Simulation summary

According to MACE-MPA-0 (machine-learned potential), tin(IV) nitride in I4̄3d, cubic (remark: without LO-TO splitting) has a maximum zone-center phonon frequency (no LO-TO splitting) of 655 cm^-1.